Relaxed structures from a DFT study of As on Si's site at the Si core of the basal 90° Shockley partial in SiC (P63mc)

They can include metastable forms and reference structures, such as a clean host or a free molecule. Learned potentials proposed many of the starting structures, and made any amorphous part.

The defect in the dipole's cell (AsC448Si447, charge +1), relaxed in r2SCAN:
896
Lattice="19.5304 -20.1947 -1.4829 17.7455 20.1947 1.5496 0 0 12.3107" pbc="T T T"
C 7.011 -2.979 -0.084
Si 5.333 -2.253 -0.104
C 19.104 -17.97 -0.036
Si 20.904 -17.345 -0.036
C 20.984 -15.451 -0.012
C 15.69 -15.423 -0.014
Si 17.466 -14.799 -0.009
Si 22.778 -14.827 -0.004
C 17.5 -12.907 0.013
C 22.815 -12.921 0.022
Si 15.738 -12.274 0.015
Si 21.043 -12.287 0.021
Si 26.389 -12.316 0.046
C 10.429 -10.414 0.024
C 15.736 -10.396 0.033
C 21.052 -10.391 0.04
Si 13.963 -9.777 0.034
Si 19.272 -9.76 0.041
Si 24.619 -9.75 0.049
C 8.648 -7.951 0.006
Si 10.42 -7.355 0.038
C 31.813 -5.317 0.026
Si 6.935 -4.852 -0.033
Si 28.179 -4.585 0.037
C 33.734 -2.811 -0.008
C 28.171 -2.595 0.004
Si 31.969 -2.154 -0.023
C 26.399 -10.397 0.052
C 13.941 -7.9 0.052
C 19.25 -7.863 0.061
C 24.616 -7.831 0.065
C 29.973 -7.825 0.052
Si 15.696 -7.258 0.061
Si 21.021 -7.232 0.067
Si 26.399 -7.182 0.066
C 10.412 -5.507 0.062
C 15.644 -5.375 0.086
C 20.968 -5.339 0.088
C 26.383 -5.255 0.08
Si 12.138 -4.818 0.085
Si 17.391 -4.728 0.091
Si 22.735 -4.696 0.095
C 12.083 -2.933 0.133
C 17.276 -2.835 0.116
C 22.62 -2.8 0.125
Si 15.48 -2.219 0.125
Si 20.789 -2.188 0.119
Si 26.218 -2.087 0.129
C 20.575 -0.304 0.139
Si 18.765 0.323 0.13
Si 10.32 -2.407 0.157
C 15.254 -0.334 0.153
Si 13.426 0.279 0.199
Si 24.023 0.368 0.195
C 25.832 -0.223 0.289
C 9.897 -0.573 0.453
C 8.309 -0.558 1.1
C 4.437 -2.876 1.447
Si 7.89 -2.391 1.442
Si 2.714 -2.214 1.45
C 2.931 -0.318 1.41
C 29.66 -0.209 1.357
Si 4.76 0.293 1.364
Si 31.447 0.393 1.434
C 4.939 2.184 1.428
Si 6.779 2.767 1.438
Si 18.25 -17.332 1.506
C 23.657 -15.471 1.53
C 18.329 -15.441 1.527
Si 14.836 -14.774 1.529
Si 20.113 -14.811 1.531
C 14.857 -12.894 1.55
Si 7.766 -7.349 1.538
C 7.779 -5.494 1.521
C 31.001 -2.762 1.532
Si 34.672 -2.187 1.524
Si 29.211 -2.08 1.515
C 34.879 -0.291 1.487
Si 36.687 0.333 1.498
C 31.591 2.277 1.501
Si 33.37 2.886 1.513
Si 28.158 3.04 1.548
C 6.82 4.676 1.494
C 28.179 4.876 1.543
Si 29.952 5.458 1.542
Si 10.43 10.436 1.544
C 15.8 12.309 1.53
C 21.1 12.283 1.534
Si 17.585 12.931 1.527
Si 22.871 12.888 1.535
Si 12.243 12.971 1.528
C 17.645 14.824 1.505
C 22.908 14.764 1.511
Si 14.101 15.483 1.502
Si 19.436 15.452 1.5
C 19.555 17.349 1.468
Si 17.812 17.995 1.469
C 20.152 -12.913 1.555
C 25.488 -12.945 1.577
Si 13.093 -12.268 1.552
Si 18.384 -12.282 1.556
Si 23.713 -12.296 1.567
C 13.088 -10.405 1.568
C 18.388 -10.394 1.575
C 23.725 -10.389 1.584
Si 11.313 -9.804 1.566
Si 16.614 -9.764 1.577
Si 21.942 -9.755 1.583
Si 27.291 -9.75 1.594
C 11.302 -7.944 1.577
C 16.588 -7.875 1.597
C 21.928 -7.851 1.602
C 27.296 -7.819 1.601
Si 13.054 -7.296 1.593
Si 18.351 -7.243 1.603
Si 23.706 -7.212 1.607
Si 29.08 -7.176 1.59
C 13.019 -5.424 1.62
C 18.294 -5.355 1.626
C 23.665 -5.31 1.627
C 29.093 -5.236 1.577
Si 9.542 -4.916 1.602
Si 14.751 -4.752 1.63
Si 20.052 -4.715 1.632
Si 30.927 -4.667 1.564
Si 25.444 -4.65 1.631
C 10.51 2.085 1.649
C 21.249 2.229 1.646
C 26.432 2.39 1.639
Si 12.303 2.769 1.648
Si 17.699 2.838 1.641
Si 22.982 2.879 1.647
C 12.237 4.672 1.604
C 17.614 4.726 1.612
C 22.921 4.76 1.61
Si 8.627 5.286 1.561
Si 14.02 5.331 1.604
Si 19.377 5.366 1.608
Si 24.661 5.434 1.597
C 8.636 7.219 1.555
C 13.992 7.239 1.579
C 19.339 7.258 1.583
C 24.643 7.3 1.577
C 29.954 7.322 1.559
Si 12.204 7.863 1.57
Si 17.558 7.88 1.579
Si 22.867 7.896 1.579
Si 28.18 7.926 1.564
C 12.207 9.778 1.551
C 17.55 9.771 1.557
C 22.856 9.766 1.563
Si 15.776 10.407 1.551
Si 21.088 10.397 1.556
Si 26.397 10.383 1.566
C 9.557 -3.087 1.667
C 14.651 -2.859 1.662
C 19.933 -2.821 1.655
C 25.352 -2.746 1.667
Si 12.867 -2.26 1.682
Si 18.123 -2.202 1.656
Si 23.482 -2.161 1.669
C 17.919 -0.316 1.67
C 23.218 -0.281 1.722
Si 16.104 0.309 1.683
Si 21.412 0.339 1.683
C 15.938 2.202 1.651
C 12.577 -0.377 1.764
Si 10.704 0.186 1.892
Si 26.618 0.545 1.877
Si 7.493 0.207 2.747
Si 28.83 0.553 2.836
C 5.62 -0.36 2.874
C 19.105 -17.97 3.042
Si 20.904 -17.345 3.042
Si 6.935 -4.852 3.045
C 7.011 -2.979 2.993
Si 5.333 -2.253 2.974
C 32.245 -0.265 2.984
Si 2.075 0.321 2.958
Si 34.046 0.349 3.025
C 7.685 2.105 2.967
C 2.241 2.213 2.981
C 34.208 2.239 3.049
C 29.008 2.396 3.048
Si 4.057 2.826 2.975
Si 30.772 2.947 3.05
Si 5.931 5.332 3.034
C 14.976 14.841 3.045
C 20.289 14.807 3.044
Si 22.071 15.422 3.041
Si 16.78 15.464 3.04
C 16.895 17.363 3.013
C 20.984 -15.451 3.066
C 15.69 -15.425 3.063
Si 17.465 -14.8 3.069
Si 22.778 -14.827 3.073
C 17.5 -12.908 3.09
C 22.815 -12.921 3.1
Si 15.738 -12.274 3.092
Si 21.043 -12.287 3.098
Si 26.389 -12.316 3.123
C 10.429 -10.414 3.102
C 15.736 -10.396 3.111
C 21.052 -10.391 3.118
C 26.399 -10.397 3.129
Si 13.963 -9.777 3.111
Si 19.273 -9.76 3.119
Si 24.619 -9.75 3.127
C 8.648 -7.951 3.083
C 13.941 -7.9 3.13
C 19.25 -7.864 3.139
C 24.615 -7.831 3.142
C 29.973 -7.825 3.129
Si 10.42 -7.355 3.116
Si 15.696 -7.258 3.139
Si 21.021 -7.232 3.144
Si 26.398 -7.182 3.144
C 10.412 -5.507 3.14
C 31.814 -5.318 3.105
Si 28.179 -4.584 3.117
C 33.738 -2.813 3.07
C 28.17 -2.605 3.083
Si 31.973 -2.155 3.058
Si 9.545 2.692 3.139
C 9.528 4.626 3.118
C 14.935 4.71 3.149
C 25.546 4.832 3.136
C 30.812 4.817 3.073
Si 11.32 5.296 3.133
Si 16.708 5.353 3.145
Si 22.028 5.383 3.146
Si 27.298 5.474 3.096
C 11.311 7.22 3.111
C 16.671 7.252 3.121
C 21.996 7.267 3.122
C 27.295 7.329 3.101
Si 9.531 7.864 3.095
Si 14.884 7.872 3.115
Si 20.218 7.884 3.119
Si 25.518 7.916 3.113
C 9.537 9.789 3.083
C 14.882 9.772 3.093
C 20.207 9.767 3.098
C 25.511 9.774 3.106
Si 13.105 10.415 3.087
Si 18.438 10.404 3.092
Si 23.737 10.388 3.099
C 13.127 12.329 3.069
C 18.458 12.299 3.07
C 23.739 12.259 3.079
Si 14.921 12.943 3.065
Si 20.234 12.918 3.068
C 15.644 -5.375 3.164
C 20.968 -5.339 3.166
C 26.383 -5.257 3.158
Si 12.138 -4.818 3.163
Si 17.391 -4.728 3.169
Si 22.735 -4.696 3.173
C 12.083 -2.934 3.211
C 17.277 -2.835 3.193
C 22.62 -2.8 3.203
Si 10.32 -2.407 3.234
Si 15.48 -2.219 3.203
Si 20.789 -2.188 3.197
Si 26.225 -2.079 3.21
C 15.254 -0.334 3.231
C 20.575 -0.304 3.216
Si 18.766 0.323 3.207
C 13.245 2.171 3.2
C 18.605 2.215 3.183
C 23.867 2.26 3.19
Si 15.018 2.818 3.184
Si 20.354 2.852 3.18
Si 25.565 2.973 3.179
C 20.275 4.737 3.151
Si 13.426 0.279 3.276
Si 24.044 0.371 3.273
C 25.845 -0.22 3.374
C 9.897 -0.573 3.53
C 8.309 -0.558 4.178
C 29.625 -0.198 4.387
Si 4.76 0.293 4.441
C 4.437 -2.875 4.525
Si 7.89 -2.391 4.519
Si 2.714 -2.214 4.527
C 2.931 -0.318 4.488
Si 31.418 0.387 4.507
C 4.939 2.184 4.506
Si 6.779 2.767 4.515
C 19.555 17.349 4.546
Si 17.812 17.995 4.547
C 18.007 19.891 4.52
Si 18.248 -17.332 4.583
C 23.657 -15.471 4.608
C 18.329 -15.441 4.604
Si 14.835 -14.774 4.605
Si 20.112 -14.812 4.609
C 14.857 -12.894 4.627
C 20.151 -12.913 4.632
Si 13.093 -12.269 4.629
Si 18.384 -12.282 4.633
Si 23.713 -12.296 4.645
C 13.088 -10.405 4.646
Si 11.313 -9.804 4.644
Si 7.766 -7.349 4.616
C 7.779 -5.494 4.599
Si 30.926 -4.664 4.641
C 31 -2.76 4.608
Si 34.673 -2.187 4.603
Si 29.211 -2.058 4.582
C 34.883 -0.292 4.568
Si 36.688 0.333 4.578
C 31.588 2.274 4.577
Si 33.365 2.884 4.59
Si 28.164 3.026 4.61
C 6.82 4.676 4.571
C 28.179 4.87 4.62
Si 8.627 5.286 4.639
Si 29.95 5.455 4.618
C 8.636 7.219 4.633
C 29.954 7.321 4.637
Si 12.204 7.863 4.647
Si 28.18 7.926 4.641
C 12.207 9.778 4.628
C 17.551 9.771 4.635
C 22.856 9.767 4.64
Si 10.43 10.436 4.621
Si 15.776 10.407 4.629
Si 21.088 10.398 4.634
Si 26.397 10.382 4.644
C 15.8 12.309 4.607
C 21.1 12.283 4.611
Si 17.585 12.931 4.605
Si 22.871 12.888 4.613
Si 12.243 12.971 4.606
C 17.645 14.824 4.583
C 22.908 14.764 4.588
Si 14.102 15.482 4.581
Si 19.436 15.452 4.578
C 25.488 -12.945 4.655
C 18.388 -10.394 4.653
C 23.725 -10.389 4.661
Si 16.614 -9.764 4.654
Si 21.942 -9.756 4.661
Si 27.291 -9.75 4.672
C 11.302 -7.944 4.655
C 16.588 -7.875 4.674
C 21.928 -7.851 4.68
C 27.296 -7.819 4.679
Si 13.053 -7.296 4.671
Si 18.351 -7.243 4.681
Si 23.706 -7.212 4.685
Si 29.08 -7.175 4.668
C 13.019 -5.424 4.698
C 18.294 -5.355 4.703
C 23.665 -5.311 4.705
C 29.093 -5.237 4.655
Si 9.542 -4.916 4.68
Si 14.751 -4.752 4.707
Si 20.052 -4.715 4.709
Si 25.444 -4.649 4.708
C 9.557 -3.087 4.745
C 14.651 -2.859 4.74
C 19.933 -2.821 4.733
C 25.351 -2.746 4.744
Si 18.123 -2.202 4.734
Si 23.484 -2.159 4.745
C 17.919 -0.316 4.748
C 10.51 2.085 4.726
C 15.938 2.202 4.728
C 21.248 2.229 4.724
C 26.431 2.39 4.716
Si 12.303 2.769 4.725
Si 17.699 2.838 4.718
Si 22.983 2.879 4.723
C 12.237 4.672 4.682
C 17.615 4.726 4.689
C 22.921 4.761 4.688
Si 14.02 5.331 4.681
Si 19.377 5.366 4.685
Si 24.661 5.435 4.674
C 13.992 7.239 4.657
C 19.339 7.258 4.661
C 24.643 7.302 4.655
Si 17.558 7.88 4.656
Si 22.867 7.896 4.657
Si 12.867 -2.26 4.76
C 12.577 -0.377 4.842
C 23.219 -0.28 4.796
Si 16.104 0.309 4.761
Si 21.415 0.339 4.759
Si 10.704 0.186 4.97
Si 26.621 0.545 4.959
Si 7.493 0.207 5.825
Si 28.833 0.548 5.887
C 5.62 -0.36 5.952
Si 2.075 0.321 6.036
C 7.686 2.105 6.045
C 19.103 -17.97 6.12
Si 20.904 -17.345 6.119
C 20.984 -15.451 6.144
C 15.689 -15.425 6.14
Si 17.465 -14.8 6.146
Si 6.935 -4.852 6.123
C 7.011 -2.979 6.071
C 33.737 -2.812 6.147
Si 5.333 -2.253 6.051
Si 31.971 -2.153 6.132
C 32.239 -0.264 6.057
Si 34.04 0.349 6.1
C 2.241 2.213 6.059
C 34.207 2.239 6.126
C 29.01 2.394 6.122
Si 4.057 2.826 6.053
Si 30.77 2.946 6.123
Si 5.931 5.332 6.112
C 13.127 12.328 6.147
C 18.458 12.299 6.147
Si 14.921 12.943 6.143
Si 20.234 12.918 6.146
C 14.976 14.84 6.123
C 20.289 14.807 6.122
Si 22.071 15.423 6.118
Si 16.78 15.464 6.118
C 16.896 17.362 6.091
Si 22.778 -14.827 6.151
C 17.499 -12.908 6.168
C 22.815 -12.922 6.177
Si 15.738 -12.274 6.169
Si 21.042 -12.287 6.176
Si 26.389 -12.316 6.201
C 10.429 -10.414 6.18
C 15.736 -10.396 6.189
C 21.052 -10.391 6.195
C 26.399 -10.397 6.207
Si 13.963 -9.777 6.189
Si 19.272 -9.76 6.196
Si 24.619 -9.75 6.205
C 8.648 -7.951 6.161
C 13.941 -7.9 6.207
C 19.25 -7.864 6.216
C 24.615 -7.831 6.22
C 29.973 -7.826 6.207
Si 10.42 -7.355 6.193
Si 15.696 -7.258 6.216
Si 21.021 -7.232 6.222
Si 26.399 -7.181 6.221
C 10.412 -5.507 6.217
C 15.644 -5.375 6.241
C 20.968 -5.339 6.243
C 26.383 -5.257 6.235
C 31.813 -5.318 6.182
Si 12.138 -4.818 6.24
Si 17.391 -4.728 6.247
Si 22.735 -4.696 6.25
Si 28.179 -4.582 6.191
C 28.169 -2.603 6.157
Si 9.545 2.692 6.217
Si 25.565 2.975 6.249
C 9.528 4.626 6.196
C 14.935 4.71 6.227
C 20.276 4.737 6.229
C 25.545 4.833 6.213
C 30.813 4.817 6.15
Si 11.32 5.296 6.211
Si 16.708 5.353 6.223
Si 22.028 5.383 6.223
Si 27.299 5.472 6.169
C 11.311 7.22 6.188
C 16.671 7.252 6.198
C 21.996 7.267 6.2
C 27.295 7.329 6.178
Si 9.531 7.864 6.172
Si 14.884 7.872 6.192
Si 20.218 7.884 6.197
Si 25.519 7.915 6.19
C 9.537 9.788 6.161
C 14.882 9.772 6.171
C 20.207 9.767 6.176
C 25.511 9.774 6.184
Si 13.105 10.415 6.165
Si 18.438 10.404 6.17
Si 23.737 10.387 6.176
C 23.739 12.259 6.157
C 12.083 -2.934 6.288
C 17.276 -2.835 6.271
C 22.62 -2.8 6.28
Si 10.32 -2.407 6.312
Si 15.48 -2.219 6.281
Si 20.79 -2.188 6.274
Si 26.225 -2.08 6.285
C 15.254 -0.334 6.308
C 20.576 -0.304 6.293
Si 18.766 0.323 6.285
Si 24.042 0.37 6.346
C 13.245 2.171 6.277
C 18.605 2.215 6.261
C 23.866 2.26 6.268
Si 15.018 2.818 6.262
Si 20.354 2.852 6.257
Si 13.426 0.279 6.354
C 25.838 -0.222 6.451
C 9.897 -0.573 6.608
C 8.309 -0.558 7.256
C 29.627 -0.2 7.459
Si 4.761 0.293 7.519
C 4.437 -2.876 7.602
Si 7.89 -2.391 7.597
Si 2.714 -2.214 7.605
C 2.931 -0.318 7.566
C 34.877 -0.292 7.645
Si 31.417 0.386 7.579
C 4.939 2.184 7.584
Si 6.779 2.767 7.593
C 6.82 4.676 7.649
C 19.555 17.349 7.624
Si 17.813 17.995 7.625
C 18.007 19.891 7.599
Si 18.248 -17.332 7.661
C 23.657 -15.471 7.686
C 18.328 -15.441 7.682
Si 14.836 -14.774 7.682
Si 20.112 -14.812 7.686
C 14.857 -12.893 7.705
C 20.151 -12.913 7.71
C 25.488 -12.945 7.732
Si 13.093 -12.268 7.706
Si 18.384 -12.282 7.711
Si 23.713 -12.296 7.722
C 13.088 -10.405 7.724
C 18.388 -10.394 7.731
C 23.725 -10.39 7.739
Si 11.313 -9.804 7.721
Si 16.614 -9.764 7.732
Si 21.942 -9.756 7.739
Si 27.291 -9.75 7.749
C 11.302 -7.944 7.732
Si 7.766 -7.349 7.693
Si 13.054 -7.296 7.748
Si 29.08 -7.176 7.744
C 7.779 -5.494 7.676
C 29.093 -5.238 7.731
Si 30.926 -4.665 7.718
C 30.999 -2.761 7.684
Si 34.671 -2.187 7.68
Si 29.211 -2.059 7.653
Si 36.685 0.333 7.655
C 31.588 2.274 7.653
Si 33.364 2.884 7.666
Si 28.165 3.028 7.676
C 28.179 4.871 7.696
Si 8.627 5.286 7.716
Si 29.95 5.455 7.693
C 8.636 7.219 7.71
C 13.992 7.239 7.734
C 19.339 7.258 7.739
C 24.643 7.301 7.734
C 29.954 7.321 7.714
Si 12.204 7.863 7.725
Si 17.558 7.88 7.734
Si 22.868 7.896 7.735
Si 28.18 7.926 7.718
C 12.207 9.778 7.706
C 17.551 9.771 7.712
C 22.856 9.766 7.718
Si 10.43 10.436 7.699
Si 15.776 10.407 7.706
Si 21.088 10.397 7.711
Si 26.397 10.383 7.721
C 15.8 12.309 7.685
C 21.1 12.283 7.689
Si 17.585 12.931 7.683
Si 22.871 12.888 7.69
Si 12.243 12.971 7.683
C 17.645 14.824 7.661
C 22.908 14.764 7.666
Si 14.101 15.483 7.658
Si 19.436 15.452 7.655
C 16.588 -7.875 7.752
C 21.928 -7.851 7.757
C 27.296 -7.82 7.756
Si 18.351 -7.243 7.758
Si 23.706 -7.212 7.762
C 13.019 -5.424 7.775
C 18.294 -5.355 7.781
C 23.664 -5.311 7.782
Si 9.542 -4.916 7.758
Si 14.751 -4.752 7.785
Si 20.052 -4.715 7.787
Si 25.443 -4.651 7.784
C 9.557 -3.087 7.822
C 14.651 -2.859 7.817
C 19.933 -2.821 7.81
C 25.351 -2.748 7.821
Si 12.867 -2.26 7.837
Si 18.123 -2.202 7.811
Si 23.483 -2.162 7.822
C 17.919 -0.316 7.825
Si 16.104 0.309 7.838
Si 21.412 0.339 7.836
C 10.51 2.085 7.804
C 15.938 2.202 7.806
C 21.249 2.229 7.802
C 26.43 2.393 7.79
Si 12.303 2.769 7.803
Si 17.699 2.838 7.796
Si 22.983 2.88 7.798
C 12.237 4.672 7.76
C 17.614 4.726 7.767
C 22.921 4.761 7.766
Si 14.02 5.331 7.759
Si 19.377 5.366 7.763
Si 24.661 5.433 7.751
C 12.577 -0.377 7.92
C 23.218 -0.281 7.872
Si 10.704 0.186 8.048
Si 26.619 0.55 8.018
Si 7.493 0.207 8.902
Si 28.821 0.559 8.93
C 5.62 -0.36 9.03
C 7.011 -2.979 9.149
Si 5.333 -2.253 9.129
C 32.228 -0.265 9.137
Si 2.075 0.321 9.113
C 7.686 2.105 9.123
C 2.241 2.213 9.136
Si 4.057 2.826 9.131
C 19.104 -17.97 9.197
Si 20.904 -17.345 9.197
C 20.984 -15.451 9.222
C 15.689 -15.424 9.218
Si 17.466 -14.8 9.224
Si 22.778 -14.827 9.229
C 17.499 -12.908 9.246
Si 15.738 -12.274 9.247
C 8.648 -7.951 9.238
Si 6.935 -4.852 9.2
C 33.735 -2.812 9.225
C 28.168 -2.608 9.231
Si 31.97 -2.155 9.207
Si 34.037 0.349 9.179
C 34.205 2.239 9.203
C 29.01 2.397 9.195
Si 30.772 2.949 9.195
C 30.812 4.817 9.227
Si 5.931 5.332 9.189
Si 27.299 5.474 9.243
Si 9.531 7.864 9.25
C 9.537 9.788 9.238
C 14.882 9.772 9.249
Si 13.105 10.415 9.242
Si 18.438 10.404 9.248
C 13.127 12.328 9.225
C 18.458 12.299 9.225
C 23.739 12.259 9.234
Si 14.921 12.943 9.221
Si 20.234 12.918 9.223
C 14.976 14.841 9.2
C 20.289 14.807 9.199
Si 22.071 15.422 9.196
Si 16.78 15.464 9.195
C 16.895 17.363 9.169
C 22.815 -12.921 9.255
Si 21.042 -12.287 9.253
Si 26.389 -12.316 9.279
C 10.429 -10.414 9.257
C 15.736 -10.396 9.266
C 21.052 -10.391 9.273
C 26.399 -10.397 9.285
Si 13.963 -9.777 9.266
Si 19.272 -9.76 9.274
Si 24.619 -9.75 9.282
C 13.941 -7.9 9.285
C 19.25 -7.864 9.294
C 24.615 -7.831 9.298
C 29.973 -7.825 9.285
Si 10.42 -7.355 9.271
Si 15.696 -7.258 9.294
Si 21.021 -7.232 9.299
Si 26.398 -7.183 9.299
C 10.412 -5.507 9.295
C 15.644 -5.375 9.319
C 20.967 -5.34 9.321
C 26.382 -5.258 9.313
C 31.813 -5.317 9.26
Si 12.138 -4.818 9.318
Si 17.391 -4.728 9.324
Si 22.735 -4.696 9.327
Si 28.178 -4.587 9.266
C 17.277 -2.835 9.349
C 18.604 2.215 9.339
C 23.868 2.261 9.347
Si 9.545 2.692 9.294
Si 15.018 2.818 9.339
Si 20.353 2.853 9.335
Si 25.567 2.974 9.32
C 9.528 4.626 9.274
C 14.935 4.71 9.304
C 20.275 4.737 9.306
C 25.547 4.83 9.294
Si 11.32 5.296 9.289
Si 16.708 5.353 9.3
Si 22.027 5.384 9.3
C 11.311 7.22 9.266
C 16.671 7.252 9.276
C 21.996 7.267 9.277
C 27.295 7.329 9.256
Si 14.884 7.872 9.27
Si 20.218 7.884 9.274
Si 25.518 7.916 9.268
C 20.207 9.767 9.254
C 25.511 9.774 9.261
Si 23.737 10.388 9.254
C 12.083 -2.933 9.366
C 22.619 -2.8 9.357
Si 10.32 -2.407 9.39
Si 15.48 -2.219 9.358
Si 20.788 -2.189 9.352
Si 26.224 -2.093 9.361
C 15.254 -0.334 9.386
C 20.573 -0.304 9.37
Si 13.426 0.279 9.432
Si 18.765 0.323 9.362
Si 24.027 0.373 9.422
C 13.245 2.171 9.355
C 25.843 -0.225 9.521
C 9.897 -0.573 9.686
C 8.309 -0.558 10.333
C 29.599 -0.196 10.528
C 2.931 -0.318 10.643
Si 4.761 0.293 10.597
Si 18.249 -17.332 10.738
C 4.437 -2.876 10.68
Si 7.89 -2.391 10.674
Si 2.714 -2.214 10.683
Si 29.204 -2.081 10.73
C 34.879 -0.292 10.721
Si 36.687 0.333 10.732
Si 31.417 0.394 10.658
C 4.939 2.184 10.661
C 31.585 2.276 10.73
Si 6.779 2.767 10.671
Si 33.367 2.884 10.743
Si 28.171 3.04 10.741
C 6.82 4.676 10.727
C 17.645 14.824 10.738
C 22.908 14.764 10.744
Si 14.101 15.483 10.735
Si 19.436 15.452 10.733
C 19.554 17.349 10.701
Si 17.812 17.995 10.702
C 18.007 19.891 10.675
C 23.657 -15.471 10.763
C 18.329 -15.441 10.759
Si 14.838 -14.772 10.761
Si 20.113 -14.812 10.764
C 14.857 -12.893 10.783
C 20.151 -12.913 10.788
C 25.488 -12.945 10.81
Si 13.093 -12.268 10.784
Si 18.384 -12.282 10.789
Si 23.713 -12.296 10.8
C 13.088 -10.405 10.801
C 18.388 -10.394 10.808
C 23.725 -10.389 10.817
Si 11.313 -9.804 10.799
Si 16.614 -9.764 10.809
Si 21.942 -9.756 10.816
Si 27.291 -9.75 10.827
C 11.302 -7.944 10.81
C 16.588 -7.875 10.83
C 21.928 -7.851 10.835
C 27.296 -7.819 10.834
Si 7.766 -7.349 10.771
Si 13.054 -7.296 10.826
Si 18.351 -7.243 10.836
Si 23.706 -7.213 10.84
Si 29.08 -7.176 10.823
C 7.779 -5.494 10.754
C 29.092 -5.235 10.81
Si 9.542 -4.916 10.835
Si 30.925 -4.665 10.795
C 30.996 -2.758 10.761
Si 34.671 -2.187 10.757
C 12.237 4.672 10.837
C 17.614 4.726 10.845
C 22.921 4.761 10.844
C 28.177 4.873 10.775
Si 8.627 5.286 10.794
Si 14.02 5.331 10.837
Si 19.377 5.366 10.84
Si 24.66 5.434 10.829
Si 29.952 5.457 10.77
C 8.636 7.219 10.788
C 13.992 7.239 10.812
C 19.339 7.258 10.816
C 24.643 7.301 10.811
C 29.954 7.321 10.792
Si 12.204 7.863 10.803
Si 17.558 7.88 10.812
Si 22.867 7.896 10.812
Si 28.18 7.926 10.796
C 12.207 9.778 10.784
C 17.55 9.771 10.79
C 22.856 9.766 10.796
Si 10.43 10.436 10.777
Si 15.776 10.407 10.784
Si 21.088 10.398 10.789
Si 26.397 10.383 10.799
C 15.8 12.309 10.763
C 21.1 12.283 10.767
Si 17.585 12.931 10.76
Si 22.871 12.888 10.768
Si 12.243 12.972 10.761
C 13.019 -5.424 10.853
C 18.294 -5.355 10.859
C 23.664 -5.311 10.86
Si 14.751 -4.752 10.863
Si 20.052 -4.715 10.864
Si 25.443 -4.652 10.862
C 9.557 -3.087 10.9
C 14.651 -2.859 10.895
C 19.933 -2.821 10.888
C 25.35 -2.748 10.898
Si 12.867 -2.26 10.915
Si 18.123 -2.202 10.889
Si 23.48 -2.162 10.899
C 17.919 -0.316 10.903
C 23.213 -0.28 10.949
Si 16.104 0.309 10.916
Si 21.408 0.338 10.913
C 10.51 2.085 10.882
C 15.938 2.202 10.884
C 21.248 2.229 10.879
C 26.442 2.377 10.873
Si 12.303 2.769 10.881
Si 17.699 2.838 10.873
Si 22.981 2.881 10.878
C 12.577 -0.377 10.997
Si 10.704 0.186 11.125
Si 26.505 0.553 11.091
Si 7.493 0.207 11.98
C 5.62 -0.36 12.107
As 28.769 0.544 12.092
C 32.232 -0.263 12.208
Si 2.075 0.321 12.191
C 7.686 2.105 12.2
C 2.241 2.213 12.214
Si 4.057 2.826 12.208
C 16.895 17.363 12.247
Si 34.042 0.35 12.253
C 34.206 2.24 12.281
C 29.016 2.437 12.278
Si 30.793 2.957 12.279
C 30.813 4.82 12.306
Si 5.931 5.332 12.267
Si 27.299 5.473 12.326
C 11.311 7.22 12.344
C 27.295 7.328 12.333
Si 9.531 7.864 12.328
Si 14.884 7.872 12.348
Si 25.518 7.916 12.346
C 9.537 9.788 12.316
C 14.882 9.772 12.326
C 20.207 9.767 12.331
C 25.511 9.774 12.339
Si 13.105 10.415 12.32
Si 18.438 10.404 12.325
Si 23.737 10.388 12.332
C 13.127 12.328 12.303
C 18.458 12.299 12.303
C 23.739 12.259 12.312
Si 14.921 12.943 12.298
Si 20.234 12.918 12.301
C 14.976 14.841 12.278
C 20.289 14.807 12.277
Si 22.071 15.423 12.274
Si 16.78 15.464 12.273
C 13.245 2.171 12.433
C 18.604 2.215 12.417
C 23.867 2.259 12.422
Si 9.545 2.692 12.372
Si 15.018 2.818 12.417
Si 20.353 2.852 12.413
Si 25.565 2.976 12.418
C 9.528 4.626 12.351
C 14.935 4.71 12.382
C 20.275 4.737 12.384
C 25.547 4.83 12.367
Si 11.32 5.296 12.366
Si 16.708 5.353 12.378
Si 22.027 5.384 12.379
C 16.671 7.252 12.354
C 21.996 7.267 12.355
Si 20.218 7.884 12.352
C 18.007 19.891 13.753
